Computed values

1. SnCuAu₂ (Pmm2): PBE DOS within ~0.2 eV of E_F 0.286 states/eV per atom